Calculated properties

- β-Si3N4(0001) with 6.0 NH2 and 6.0 NH per nm², then modified (NH2 replaced by Cl: 0.7 per nm²), recoil ejection of Cl from the surface, Cl coordinated to 1 Si of the surface, topmost atom 0.48 Å higher, Cl kicked straight out along the normal, lateral cell area 1.50 nm², 0 K: r2SCAN (remark: not checked against measurements) unrelaxed removal energy of neutral Cl (all atoms fixed) 4.93 eV
- zincblende boron phosphide (F-43m), N_P, uncharged defects, concentration 1×10^20 cm^-3: PBEsol (partly with r²SCAN force constants) + T-matrix and Boltzmann transport (remark: the same calculation in r2SCAN missed its lab check) lattice thermal conductivity κL at room temperature in the mass-only approximation for defect scattering 392 W/m-K, lattice thermal conductivity κL at room temperature including only the force-constant perturbation of the defect 417 W/m-K
- a-In-Ga-O (cation ratio In:Ga = 2:1), In atom (bonded to 5 O and 1 H; to 5 O without the defect; 2.43 Å from the defect) at interstitial H (charge -1; as H on metal; nearest metals In at 1.9 Å, In at 2.0 Å, In at 2.4 Å, Ga at 2.7 Å and Ga at 3.2 Å): r2SCAN (remark: such values missed their lab check, which had only other elements; a learned potential made the glass; usually not the lowest form at this charge) QCC C_Q for In-115 263 MHz, quadrupole asymmetry parameter η 0.62
- Hf0.5Zr0.5O2:Sc (18.8 cat%) in the monoclinic P21/c phase with compensating V_O on 4.69% of sites, zero stress, one Hf13Zr13Sc6O61 special quasirandom structure (SQS): r²SCAN+rVV10 mean static dielectric constant at fixed strain 17.6, lowest principal static dielectric constant at constant strain 15.6, intermediate principal value of the clamped static dielectric tensor 18.1, highest principal component of the static clamped-strain permittivity 19.2
- a-In–Ga–Zn–O with cation ratio In:Ga:Zn = 4:2:3, O atom (neighbours In at 2.09 Å (which has 5 O), In at 2.12 Å (5 O), In at 2.20 Å (6 O); H at 2.30 Å; 2.3 Å from the defect) at interstitial H (charge -1; as H on metal; nearest metals Zn at 1.6 Å, In at 1.9 Å, In at 2.4 Å, In at 3.1 Å and In at 3.2 Å): HSE06 ΔSCF on r²SCAN geometries (remark: not checked against measurements; a learned potential made the glass; usually not the lowest form at this charge; includes a lasting rearrangement of the glass; without the cell's charged background, about 0.2 eV higher per unit of positive charge) ΔEB(O 1s) with respect to the pristine-film O average -0.82 eV
- ordinary Ge–Ge bond in the vicinity of the Ge(001)/GeO2 interface, 1.1 Å into the Ge from interface 1, total charge +1, reaction: Ge-H-Ge → Ge-Ge + H on a nearby anion: HSE06 (remark: one path at one site in one model; more than one step, with one saddle converged; the products have a lower arrangement; not checked against measurements) ETS − EFS 1.47 eV
- molybdenum, Au_Mo-V_Mo complex, in the energetically most favorable arrangement on its migration route: PBEsol (remark: this method missed its lab check) defect relaxation volume -5.2 Å³
- Si_N(inner) in freestanding 1L WSi2N4: r²SCAN+rVV10 (remark: the same atoms are lower as another defect; not checked against measurements) formation energy when neutral (from diamond-structure Si and N2 gas) 7.58 eV
- c-indium oxide, Gd_In, substitutional on Wyckoff site 24d with 6 oxygen atoms around it at a mean 2.19 Å, each species in equilibrium with its pure element: rev-vdW-DF2 with HSE06 band edges (remark: the guest's 4f shell is frozen; not checked against measurements) midgap formation energy -4.20 eV, thermodynamically stable charge state at EF = E_VBM + Eg/2 0.00 e
- bare CoSi2(111) slab whose topmost trilayer is Si–Co–Si, N atom (in C2H6N; bonded to 2 C, and to Si of the surface) of reacted Ta(NMe2)5 (split into C8H24N4Ta (on Co and Si) and C2H6N (on Si)), surface coverage 0.91 nm⁻²: r²SCAN ΔSCF on r²SCAN+rVV10 geometries (remark: not checked against measurements; other products may be lower) N 1s XPS chemical shift vs. the mean for inequivalent N atoms bonded to 2 C and Ta in gas-phase Ta[N(CH3)2]5 (adsorbate-free surface work function added) 0.44 eV, initial-state part of the N 1s shift (relative to N bonded to 2 C and Ta in gaseous Ta(NMe2)5, the mean over its unlike such atoms, after adding the adsorbate-free surface's work function) 2.31 eV, final-state (screening) part of the N 1s shift (relative to N bonded to 2 C and Ta in gaseous Ta(NMe2)5, the mean over its unlike such atoms, after adding the adsorbate-free surface's work function) -1.87 eV
- the reaction Br2* → 2 Br* on Si-terminated tetragonal MoSi2(112): harmonic transition-state theory on RPBE//rev-vdW-DF2 (remark: the path may rise further; only an estimate, as no saddle converged) log10 of the forward rate constant in s⁻¹ at 200 °C 11.9, log10 of the forward rate constant in s⁻¹ at 300 °C 12.0, log10 of the forward rate constant in s⁻¹ at 400 °C 12.0, common logarithm of the rate constant of the back reaction in s⁻¹ per site, at 300 °C and unit coverages -10.3, log10 of the reactive uptake coefficient per gas-surface collision at T = 300 °C 0.0
- aqueous cleavage of the Si-O bond of Si(OH)2(O⁻)-OSiH3 (a cluster model of SiO2 in an alkali) by acid hydrolysis with H3O⁺, 3 added explicit waters, c(etchant) = 1 mol/L, along the associative path: ωB97M-V/SMD//B3LYP-D4 (remark: this method missed its lab check; the change with temperature is unreliable) Δ‡G at 80 °C (greatest increase from the reactants or any preceding local minimum) 77.7 kJ/mol, log10 k (Eyring, per bond, k in s⁻¹, 80 °C, 1 M etchant) 1.4, Δ‡G at 160 °C (greatest increase from the reactants or any preceding local minimum) 81.2 kJ/mol, log10 k (Eyring, per bond, k in s⁻¹, 160 °C, 1 M etchant) 3.2
- aqueous-phase process SiF(SiH3)3 + H3PO4 → HF + Si(SiH3)3(OP(O)(OH)2), 1 molar in pure water, molecules treated as undissociated, explicit solvent omitted: LC-ωPBE-D3(BJ)/SMD//B3LYP-D4 (remark: checked against only a few measurements; the continuum hydrates HF too weakly) ΔG_rxn at 25 °C 25.6 kJ/mol
- free-standing ZrO2 slab (parent phase: monoclinic P21/c, orientation: (010), cation layers: 6), H2O coverage of 2 per 27 Å² on each side: one-shot HSE06 on r²SCAN+rVV10 orbitals and geometries (remark: the same calculation in r2SCAN+rVV10 missed its lab check) surface energy σ (mean of both faces, relative to the crystal and free H2O at 0 K) -0.07 J/m², E_ads per H2O on the clean slab (negative if exothermic) -1.144 eV
- gaseous c-C4H3F5, name: 1,1,2,2,3-pentafluorocyclobutane: r²SCAN-D4//ωB97X-D3(BJ) (remark: this method's mean absolute error is over its lab check's limit) vertical IP 11.09 eV
- dissociative electron attachment to gas-phase MoH4 yielding H⁻ and MoH3: r²SCAN-D4//ωB97X-D3(BJ) (remark: not checked against measurements) Eth (thermochemical, 0 K) 1.81 eV